DFT results

According to rVV10, BaSe2O5 (space group C2/c) (remark: without LO-TO splitting) has a highest phonon wavenumber at q = 0 (without LO–TO splitting) of 794 cm-1. According to DFT-r2SCAN, a neutral Mo-site vacancy (next to 2 Mo and 6 Ta) in Ta3Mo5 (space group P4/mmm) (Ta-rich case, periodic cell with 32 atoms) has an E_f of 3.5 eV.